crystal  space group  system  method  remark  defect formation energy [eV]
Mg3Ni2Ti  Fd-3m  Va_Ti^0 center, in the titanium-rich limit  r2SCAN  ends as Ni on Ti's site, 4.1 Å from a vacancy of Ni  2.4